{"compound": "Ni3Pt2", "space_group": "P2_1/m, monoclinic", "method": "r²SCAN", "Ni 3d electron count per atom (filled states)": 8.7, "Ni 3d-band center vs. EF (occupied states) [eV]": -2.20, "Pt 5d electron count per atom (filled states)": 9.0, "Pt 5d-band center vs. EF (occupied states) [eV]": -3.73}
{"compound": "Ba2RhIn2", "space_group": "C2/m, monoclinic", "method": "r²SCAN", "Ba 5p electron count per atom (filled states)": 5.9, "Ba 5p-band center vs. EF (occupied states) [eV]": -13.93, "Rh 4d electron count per atom (filled states)": 8.7, "Rh 4d-band center vs. EF (occupied states) [eV]": -1.81, "In 5s electron count per atom (filled states)": 1.5, "In 5s-band center vs. EF (occupied states) [eV]": -5.27}